Calculated properties

crystal	symmetry	system	functional	calculated direct band gap [eV]
monoclinic Ga4Te3Se	Pm	shear strain of +4.5% between the [100] and [010] directions	RS-DDH	1.210